DFT results

Formula & Symmetry & Case & Method & Remark & Result \\
\hline
CdHfO3 & I4/mcm & - & optPBE-vdW & - & volume 13 Å³ per atom \\
Cl & I4/m & - & HSE06+D3 & doubtful: two programs disagree under rev-vdW-DF2 & computed band gap 4.2 eV \\
TiRu2Al5 & Pmmm & - & PBEsol & without LO-TO splitting & top optical phonon 410 cm⁻¹ \\
Ti5CrMn6 & Immm & ε_[010] = +3%, uniaxial & r2SCAN & - & density of states within about 0.4 eV of the Fermi level 0.972 states/eV per atom; energy relative to the unstrained cell 10.63 meV/atom; uniaxial stress, positive in tension 8.707 GPa \\
FePt5 & C2/m & (100) biaxial strain, ε = +1% & PBEsol & - & net moment 0.8 μB per atom \\
MoSbBi & C2/m & - & rev-vdW-DF2 & doubtful: it relaxed to a cell whose proportions differ from the given one's by over 8% & computed band gap 0.0 eV \\
Li10Zn4O9 & P4_2/nmc & (001) biaxial strain, ε = +1% & DD-RSH-CAM & - & computed smallest direct gap 6.095 eV \\
BeMn3Te4 & P-4m2 & - & EV93 & not the ground state & computed band gap 0.2 eV \\
Pd4Ag2Au & Immm & - & SevenNet-0 (machine-learned potential) & - & bulk modulus 127 GPa \\
EuMg5 & P6/mmm & - & r2SCAN & - & net moment 1.2 μB per atom \\
Sr2Os4GeP3 & Amm2 & - & rSCAN & - & density of states within about 0.2 eV of the Fermi level 0.377 states/eV per atom \\
MoRu2Al6 & Fmmm & (001) biaxial strain, ε = -0.5% & r2SCAN & - & volume 14 Å³ per atom \\